Calculated properties

| formula | case | functional | remark | result |
|---|---|---|---|---|
| Ga-on-Si substitution near the Si3N4/polar Al0.25Ga0.75N interfaces | 2.8 Å into the amorphous Si3N4 from interface 2, the N face, (000-1), of Al0.25Ga0.75N against Si3N4, at a site bonded to 4 N | HSE | one site in one model; one charge is only metastable; not converged with the cell's size; this method missed its lab check | E_t − E_v (-1/-2), Al0.25Ga0.75N 5.07 eV; distance below the Al0.25Ga0.75N CBM of the Fermi level at which charge states -1 and -2 have equal formation energy -1.35 eV; thermodynamic charge-state transition energy (-1/-2) measured from the valence band top of amorphous Si3N4 4.47 eV; (-1/-2) charge transition level below the CBM of amorphous Si3N4 -0.02 eV |
| interstitial oxygen close to the interface between Al2O3 and Al0.25Ga0.75N(0001) | 5.9 Å into the Al0.25Ga0.75N from interface 1, the Ga face, (0001), of Al0.25Ga0.75N against Al2O3, bonded to 1 Al + 3 Ga at charge +2, bonded to 1 Al + 2 Ga at charge -2 | r²SCAN | one site in one model; a metastable level in HSE06; its depth differs with its charge; the same calculation in HSE06 missed its lab check | E_t − E_v (-1/-2), Al0.25Ga0.75N 1.97 eV |
| Ga-on-Si substitution near the SiO2/polar Al0.25Ga0.75N interfaces | 1.8 Å into a-SiO2 from interface 1, where SiO2 meets the metal-polar (0001) face of Al0.25Ga0.75N, site with 4 bonds to O | r²SCAN | one site in one model; one charge is only metastable; involves a charge at which the stack's own anions bond to each other; the same calculation in HSE06 missed its lab check | E_t − E_v (+1/0), Al0.25Ga0.75N -0.03 eV |